DFT results

Formula; Space group; Method; Shear modulus [GPa]; Young's modulus [GPa]
Na2PdPtCuAg; P-1; r2SCAN; 40; 104
D019 Mn3Ga; P63/mmc; r2SCAN; 61; 148
GaAl7O12; R-3; r2SCAN; 155; 386
CaWB4; Cmmm; r2SCAN; 179; 416
κ-Hf9Mo4Ni; -; r2SCAN; 54; 144
PtSbTe; P213; r²SCAN+rVV10; 45; 119
CaAl3; P63/mmc; r2SCAN; 37; 93
Ni38TeO40; Cm; r²SCAN+U; 100; 257
K2Ni9In7Sb4; R-3m; r²SCAN+rVV10; 22; 58
VMoC; Pca21; r2SCAN; 153; 389
Li2Pt2Ti2O9; P-1; r2SCAN; 69; 179
GaHfSe3; R-3; r²SCAN+rVV10; 20; 52